| crystal | space group | case | functional | remark | result | expt. |
|---|---|---|---|---|---|---|
| FeBiI | #31 | (100)-oriented surface, 9.3 Å film | PET-OMat-S (machine-learned potential) | - | E_surf 0.47 J m-2 | - |
| TaGa3 | I4/mmm | - | GGA-PBEsol | - | D(E) averaged from about 0.2 eV below to about 0.2 eV above EF 0.193 states/eV per atom | - |
| B1 BaO | - | - | RPBE | - | formation energy -2.33 eV/atom | formation enthalpy -558.1 kJ/mol (cubic, 293 K) |
| Ag2Mg3Zn | #194 | - | r²SCAN | doubtful: the cell and its end members may not have kept one structure | ΔE_mix vs. P63/mmc AgZn2 and P63/mmc AgMg2 -64.68 meV per atom | - |